Calculated properties

Crystal  Space group  Theory  μ_spin(Zr) [μB]
tetragonal Au2 Zr1  I4/mmm, No. 139  optB88-vdW  0.00
C15 ZrZn2  Fd-3m, No. 227  r2SCAN0  0.73